Calculated properties

Formula, Space group, System, Functional, Remark, "Relaxation energy in charge state +2, from the equilibrium geometry of charge state +1 [eV]", "S_HR in charge state +2, from the geometry of charge state +1", Effective phonon frequency ħΩ for charge state +2 in the +2/+1 configuration coordinate diagram [meV], Effective phonon frequency ħΩ for charge state +1 in the +2/+1 configuration coordinate diagram [meV], "Spectral width of the emission at T = 0 K (h⁺ capture, initial q = +1) [eV]"
wurtzite GaN, "P63mc, hexagonal", "H_i-S_N associate, net spin 0 μB at charge +2 and 1 μB at charge +1", DD-r²SCAN, one charge is never the lowest (negative U); the pair isn't bound at some charges; such values missed their lab check, 0.96, 27, 32, 35, 0.46